First-principles data

LAK predicts that Ge4 Ni4 Pd3 Si1 [I4mm, No. 107] (remark: doubtful: it includes the strain energy of another functional's geometry) has a formation energy of -0.17 eV/atom.
SevenNet-l3i5+D3(BJ) (machine-learned potential) predicts that Cu2 In1 O4 Sc1 [P-3m1, No. 164] has a formation energy of -1.76 eV/atom.
MACE-MPA-0 (machine-learned potential) gives Cd1 Li4 Pb1 Rh2 [R3m, No. 160] a formation energy of -0.27 eV/atom.
r2SCAN+rVV10 predicts that CoPd [P-6m2] has a formation energy of 0.09 eV/atom.